Simulation summary

With r2SCAN+rVV10, we obtain for monoclinic KAgSbSe₃ in P2₁/m, no. 11 a DOS at EF of 0.58 per eV per atom.

Calculations on tetragonal Nb₄SiB in P4/mcc, no. 124 with r2SCAN yield an E_form of -0.61 eV/atom.

With r2SCAN shifted to the HSE06 gap, we obtain for monoclinic CaMg(TeO₃)₂ in C2/c, no. 15 a refractive index at 589 nm for light polarized at 26° to a of 1.84, a b-axis refractive index at 589 nm of 1.86 and a refractive index (589 nm, 52° from c) of 1.95.

With r2SCAN with spin–orbit coupling, we obtain for monoclinic lanthanum pentaphosphate in P2₁/c, no. 14 a band gap Eg including spin-orbit coupling (r2SCAN) of 5.95 eV.

With r2SCAN+U+rVV10, we obtain for triclinic Ni(NO₃)₂·4H₂O in P-1, no. 2 an effective mass mn* for electrons 7° away from [110] of 2.8 m_0, an effective mass mn* for electrons 26° away from [1−10] of 9.0 m_0 and a conduction-band effective mass at 6° from the normal to the (001) plane of 13 m_0.

Calculations on tetragonal LiZr₃Ir₄ in I4/mmm, no. 139 with r2SCAN yield a Zr 4d PDOS at EF (states/eV/Zr atom) of 0.37 and an Ir 5d PDOS at EF (states/eV/Ir atom) of 0.25.

With r2SCAN, we obtain for rhombohedral Na₃PbF₆ in R3, no. 146 a minimum sodium–fluorine bond distance d_min of 2.25 angstrom and a minimum lead–fluorine bond distance d_min of 2.25 angstrom.

With r2SCAN, we obtain for Sr4PdPt in I41/amd an ε1 at 633 nm of -12 and an imaginary dielectric function ε2(633 nm) of 13.

With r2SCAN+rVV10, we obtain for LaBiCl6 in C2/m a minimum bismuth–chlorine bond distance d_min of 2.70 angstrom and a minimum lanthanum–chlorine bond distance d_min of 2.77 angstrom.

With r2SCAN, we obtain for tetragonal Ca₅Cu in P4/mmm, no. 123 a Cu 3d PDOS per atom integrated over occupied states of 9.9 and a normalized first moment of the occupied Cu 3d projected density of states about EF of -2.74 eV.

With r2SCAN, we obtain for monoclinic La₂Nb₃Si₄ in P2₁/c, no. 14 an elastic stiffness C44 of 80.0 GPa, an elastic stiffness C55 of 83.0 GPa, an elastic stiffness C66 of 88.6 GPa, an elastic stiffness C15 of -11.9 GPa, an elastic stiffness C25 of -6.8 GPa and an elastic stiffness C35 of 2.2 GPa.

Calculations on monoclinic RbPuGeS₃ in P2₁/m, no. 11 with r2SCAN+rVV10 yield a hole effective mass along b of 5.3 m_0 and an effective hole mass 2° away from the [101] direction of 46 m_0.

Calculations on orthorhombic ScPuS₃ in Pnma, no. 62 with r2SCAN shifted to the HSE06 gap yield a computed absorption edge offset above Eg of 0.08 eV, an E_onset (direct absorption, α = 10/μm) of 2.45 eV, an absorption coefficient at 589 nm from direct transitions of 0.00 per μm and a η_max of an ideal 0.5 μm thick solar cell (direct transitions only) of 14.4 %.

With r2SCAN+rVV10, we obtain for rhombohedral KInAl₂Cl₈ in R-3, no. 148 a DOS effective mass md* of the conduction band of 0.78 m_0, an effective density of states in the conduction band at 300 K of 1.7e+19 cm^-3, an energy offset of the second conduction band from the first of 0.68 eV, an effective hole mass of 11 m_0, a mh* (DOS) of 16 m_0 and a NV (300 K) of 1.6e+21 cm^-3.

Calculations on trigonal V₂W₆Mo in P-3m1, no. 164 with r2SCAN yield a V 3d PDOS at EF (states/eV/V atom) of 0.53, a W 5d PDOS at EF (states/eV/W atom) of 0.26 and a Mo 4d PDOS at EF (states/eV/Mo atom) of 0.29.

With r2SCAN+U+rVV10, we obtain for CsRbFe2I8 in C2/m a maximum spin moment within an atomic sphere of 3.83 Bohr magnetons.

With r2SCAN, we obtain for hexagonal Cs₂W₃O₉(TeO₃) in P6₃, no. 173 a DOS effective mass md* of the conduction band of 9.3 m_0, an effective density of states in the conduction band at 300 K of 7.2e+20 cm^-3, an energy offset of the second conduction band from the first of 0.00 eV, an effective hole mass of 8.5 m_0, a mh* (DOS) of 11 m_0 and a NV (300 K) of 8.9e+20 cm^-3.

Calculations on rhombohedral Cs₂HfTe₃O₁₂ in R-3m, no. 166 with r2SCAN shifted to the HSE06 gap yield an E_onset (direct absorption, α = 1/μm) of 4.05 eV, a computed absorption edge offset above Eg of 0.67 eV, an E_onset (direct absorption, α = 10/μm) of 4.66 eV, an absorption coefficient at 589 nm from direct transitions of 0.00 per μm and a η_max of an ideal 0.5 μm thick solar cell (direct transitions only) of 0.0 %.

Calculations on monoclinic Na₂Li₂CoTeO₆ in C2, no. 5 with r2SCAN+U shifted to the HSE06 gap yield an E_onset (direct absorption, α = 1/μm) of 4.39 eV, a computed absorption edge offset above Eg of 0.79 eV, an E_onset (direct absorption, α = 10/μm) of 5.26 eV, an absorption coefficient at 589 nm from direct transitions of 0.00 per μm and a η_max of an ideal 0.5 μm thick solar cell (direct transitions only) of 0.0 %.

With r2SCAN shifted to the HSE06 gap with spin–orbit coupling, we obtain for trigonal CsBiMgBr₆ in P312, no. 149 a refractive index for 589 nm light polarised normal to the c axis of 2.05 and a refractive index at 589 nm for light polarized along c of 1.98.

With r2SCAN, we obtain for tetragonal Y₂Rh₅ZnGe₂ in P4/mbm, no. 127 (remark: metallic, and in good metals electrons carry most of the heat) a ratio of bulk modulus to shear modulus of 2.84, a longitudinal elastic wave velocity (vl) of 4.99 km/s, a transverse sound velocity of 2.44 km/s, an average elastic wave velocity vm of 2.74 km/s, a Debye temperature of 321 K and a minimum lattice contribution to the thermal conductivity of 0.85 W/mK.

Calculations on trigonal RbNaTiBr₆ in P312, no. 149 with r2SCAN+rVV10 yield a V/N of 34.6 A^3/atom.

Calculations on Eu11Cd6Sb12 in C2/m with r2SCAN+rVV10 yield a minimum cadmium–antimony bond distance d_min of 2.78 angstrom, a nearest-neighbour Sb–Sb distance of 2.90 angstrom and a minimum europium–antimony bond distance d_min of 3.19 angstrom.

Calculations on Rh2O3(II)-type ferric oxide in Pbcn, no. 60 with r2SCAN+U yield an elastic stiffness C44 of 83.3 GPa, an elastic stiffness C55 of 92.4 GPa and an elastic stiffness C66 of 109 GPa.